P(SH)2⁻ + SH dissociation channel of gas-phase P(SH)3⁻ (a loose complex of fragments) by ωB97M-V//ωB97X-D3(BJ) (remark: not checked against measurements) => dissociation energy at 0 K 2.07 eV
gas-phase dissociation GaMe2(SiH3)⁻ → GaMe(SiH3) + CH3⁻ by ωB97M-V//ωB97X-D3(BJ) (remark: not checked against measurements) => dissociation energy at 0 K 3.43 eV
the gas-phase dissociation RhOF⁺ → RhO + F⁺ by ωB97M-V//ωB97X-D3(BJ) (remark: not checked against measurements) => dissociation energy at 0 K 11.23 eV
the gas-phase dissociation SiH3Me⁺ → SiH3 + CH3⁺ by ωB97M-V//ωB97X-D3(BJ) (remark: not checked against measurements) => dissociation energy at 0 K 3.13 eV
gas-phase dissociation Pt(cod)⁺ → Pt + cod⁺, cod: 1,5-cyclooctadiene by ωB97M-V//ωB97X-D3(BJ) (remark: not checked against measurements; a ground state's spin is unsure) => dissociation energy at 0 K 4.92 eV
OsO2F2⁻(g) → OsO2F⁻(g) + F(g) by ωB97M-V//ωB97X-D3(BJ) (remark: not checked against measurements) => dissociation energy at 0 K 3.75 eV
gas-phase dissociation C4F10⁺ → n-C4F9⁺ + F, parent molecule: decafluorobutane by ωB97M-V//ωB97X-D3(BJ) (remark: not checked against measurements) => dissociation energy at 0 K 2.14 eV
Br⁻ + GeBrI2 dissociation channel of isolated GeBr2I2⁻ by ωB97M-V//ωB97X-D3(BJ) (remark: not checked against measurements) => dissociation energy at 0 K 2.18 eV
gas-phase unimolecular decomposition of the GeCl3(NiPr2) cation to the GeCl3 cation and neutral NiPr2 by ωB97M-V//ωB97X-D3(BJ) (remark: not checked against measurements) => dissociation energy at 0 K 3.41 eV
gas-phase dissociation AlF3(CO)⁺ (in loosely held pieces) → AlF2(CO) + F⁺ by ωB97M-V//ωB97X-D3(BJ) (remark: not checked against measurements; DFT may falsely share the charge between the ion's pieces) => dissociation energy at 0 K 11.47 eV
gas-phase dissociation AlH(OtBu)⁺ (rearranged) → AlH + OtBu⁺ (rearranged) by ωB97M-V//ωB97X-D3(BJ) (remark: not checked against measurements) => dissociation energy at 0 K 2.70 eV
gas-phase dissociation AlCpH⁺ → AlH⁺ + Cp by ωB97M-V//ωB97X-D3(BJ) (remark: not checked against measurements) => dissociation energy at 0 K 4.99 eV
gas-phase dissociation Cu(acac)(NCMe)⁺ → Cu(acac) + MeCN⁺, NCMe: acetonitrile, acac: acetylacetonato by ωB97M-V//ωB97X-D3(BJ) (remark: not checked against measurements; the double hybrid and the other functionals disagree) => dissociation energy at 0 K 6.44 eV
the gas-phase dissociation SH(NEt2)⁺ → S(NEt2)⁺ + H by ωB97M-V//ωB97X-D3(BJ) (remark: not checked against measurements) => dissociation energy at 0 K 2.78 eV
fragmentation of gas-phase GeCl2(OH)⁺ to OH⁺ and neutral GeCl2 by ωB97M-V//ωB97X-D3(BJ) (remark: not checked against measurements) => dissociation energy at 0 K 6.87 eV
gas-phase dissociation Mo(NtBu)2F2⁻ → Mo(NtBu)F2⁻ + NtBu by ωB97M-V//ωB97X-D3(BJ) (remark: not checked against measurements) => dissociation energy at 0 K 4.34 eV